Calculated properties

Task: estimate the DFT-HSE06 result for Si_i in magnesium aluminate spinel (space group Fd-3m, No. 227) (remark: a lower state may be missing; the host's gap may be too narrow; this method missed its lab check).
Answer: E(2+/0) - E_VBM 5.35 eV, E_CBM - E(2+/0) 1.84 eV, E(0/−) - E_VBM 5.94 eV, E_CBM - E(0/−) 1.24 eV, E(−/2−) - E_VBM 6.27 eV and E_CBM - E(−/2−) 0.92 eV

Task: estimate the DFT-r2SCAN result for the N_Si–Se_Si center in silicon (total spin moment of 0 μB in the +1 charge state and 1 μB in the 0 charge state) (remark: depends on the cell's size; this method missed its lab check).
Answer: E(+/0) - E_VBM 0.71 eV and E_CBM - E(+/0) 0.06 eV